crystal, method, remark, germanium interstitial or interstitialcy migration barrier in the [001] direction [eV], germanium interstitial or interstitialcy migration barrier in the [1-30] direction [eV]
Ge diffusion along the Σ5 (310)[001] symmetric tilt grain boundary in fcc Au, DFT (r2SCAN), this method missed its lab check; may depend on the cell's width, 0.37, 0.60